Computed values

With r²SCAN molecular dynamics, we obtain for one impact of a neutral 15 eV Ar atom on Cl-modified Si(100) (10.2 Cl nm⁻² added to the bare p(2×2) buckled-dimer reconstruction) (perpendicular impact 0.1 Å from the topmost atom (Cl), trajectory 0.10 Å from Cl at +1.0 Å relative to the top and 1.68 Å from Si at the top, substrate T = 0 K, depth referenced to the highest host atom, negative values above it) (remark: one trajectory, not a mean) a net potential-energy increase ΔE_p after 107.2 fs of 10.61 eV, a net potential-energy increase ΔE_p after 149.2 fs of 9.60 eV, a net potential-energy increase ΔE_p after 233.2 fs of 9.06 eV, a net potential-energy increase ΔE_p after 359.2 fs of 9.16 eV, a net potential-energy increase ΔE_p after 485.2 fs of 7.31 eV and a net potential-energy increase ΔE_p after 569.2 fs of 7.17 eV.
With r²SCAN molecular dynamics, we obtain for the recoil ejection of MoCl from the surface of clean Mo(100) + 5.1 Cl/nm² (MoCl with its shared ligands kicked outward normal to the surface, its Mo bonded to 9 surface Mo atoms and its Cl atoms making 1 bonds to surface Mo, Mo 2.12 Å under the uppermost atom, 0.79 nm², 0 K, one run at 8.187 eV recoil) a net potential-energy increase ΔE_p after 176.04 fs of 6.65 eV and a net potential-energy increase ΔE_p after 229.62 fs of 6.94 eV.
Calculations on the recoil ejection of Cl from the surface of reconstructed bare m-HfO2 (001), with O swapped for 2 Cl at 0.9 nm⁻² (single recoil event of 6.837 eV, outermost Cl knocked outward at 0° to the surface normal, 1 Cl-Hf bond to the substrate, 1.06 nm² supercell at 0 K) with r²SCAN molecular dynamics (remark: the fragment may still share charge with the slab where its flight was stopped) yield a net potential-energy increase ΔE_p after 8.82 fs of 0.74 eV, a net potential-energy increase ΔE_p after 18.62 fs of 1.92 eV, a net potential-energy increase ΔE_p after 27.73 fs of 2.80 eV, a net potential-energy increase ΔE_p after 39.95 fs of 3.61 eV, a net potential-energy increase ΔE_p after 53.72 fs of 4.23 eV and a net potential-energy increase ΔE_p after 69.08 fs of 4.70 eV.
With r²SCAN molecular dynamics, we obtain for one impact of a neutral 50 eV Ar atom on α-quartz SiO2(0001), 9.7 geminal silanols/nm², after OH → F exchange of 9.7 per nm² (incident along the surface normal, on a trajectory passing 1.19 Å from the F atom 1.3 Å above the top and 1.39 Å from the Si atom at the top, substrate at 0 K, depth measured down from the topmost host atom, negative above it) (remark: one trajectory, not a mean) a net potential-energy increase ΔE_p after 28.3 fs of 10.59 eV, a net potential-energy increase ΔE_p after 34.3 fs of 21.10 eV, a net potential-energy increase ΔE_p after 39 fs of 23.64 eV, a net potential-energy increase ΔE_p after 81.8 fs of 29.94 eV, a net potential-energy increase ΔE_p after 204.6 fs of 25.49 eV and a net potential-energy increase ΔE_p after 322.2 fs of 17.62 eV.
Calculations on one impact of a neutral 15 eV Ar atom on clean GaN(10-10) (incident along the normal, aimed at a point 0.1 Å from the middle of the widest gap between the top atoms, on a line that passes 1.64 Å from N at the top and 1.73 Å from Ga 0.3 Å below the top, slab at 0 K, depths below the host's highest atom, negative above it) with r²SCAN molecular dynamics (remark: one trajectory, not a mean) yield a net potential-energy increase ΔE_p after 64.4 fs of 9.24 eV, a net potential-energy increase ΔE_p after 84 fs of 9.00 eV, a net potential-energy increase ΔE_p after 98.1 fs of 7.88 eV, a net potential-energy increase ΔE_p after 112.1 fs of 6.78 eV, a net potential-energy increase ΔE_p after 126.1 fs of 5.77 eV and a net potential-energy increase ΔE_p after 168.2 fs of 4.90 eV.
With r²SCAN molecular dynamics, we obtain for one impact of a neutral 35 eV Ar atom on reconstructed, unterminated β-Si3N4(0001) slab (polar angle 0°, aim offset 0.1 Å from the middle of the largest open gap between the top atoms, incoming line 0.24 Å from N (1.7 Å below top) and 1.54 Å from Si (1.9 Å below top), 0 K substrate, depths below the host's highest atom, negative above it) (remark: one trajectory, not a mean) a net potential-energy increase ΔE_p after 1 fs of -0.02 eV, a net potential-energy increase ΔE_p after 6 fs of 0.29 eV, a net potential-energy increase ΔE_p after 11.1 fs of 2.62 eV, a net potential-energy increase ΔE_p after 16.6 fs of 11.15 eV, a net potential-energy increase ΔE_p after 17.9 fs of 12.70 eV and a net potential-energy increase ΔE_p after 25.7 fs of 15.35 eV.
Calculations on the recoil ejection of H from the surface of H-passivated Ge(110) (one H per top-layer Ge) (single recoil event of 3.397 eV, outermost H knocked outward at 0° to the surface normal, 1 H-Ge bond to the substrate, 1.36 nm² supercell at 0 K) with r²SCAN molecular dynamics yield a net potential-energy increase ΔE_p after 2.21 fs of 0.88 eV, a net potential-energy increase ΔE_p after 4.99 fs of 2.06 eV, a net potential-energy increase ΔE_p after 8.91 fs of 2.69 eV and a net potential-energy increase ΔE_p after 14.12 fs of 2.95 eV.
With r²SCAN molecular dynamics, we obtain for one impact of a neutral 50 eV Ar atom on clean Cu(111) (incidence angle 75° from the surface normal, impact parameters 1.76 and 1.16 Å to two top-layer Cu atoms, slab at 0 K, depth measured from the topmost host atom, positive inward) (remark: one trajectory, not a mean) a net potential-energy increase ΔE_p after 26 fs of 0.08 eV, a net potential-energy increase ΔE_p after 30.1 fs of 0.16 eV, a net potential-energy increase ΔE_p after 59.8 fs of 2.07 eV, a net potential-energy increase ΔE_p after 67.6 fs of 3.90 eV, a net potential-energy increase ΔE_p after 85.8 fs of 1.61 eV and a net potential-energy increase ΔE_p after 115.8 fs of 1.02 eV.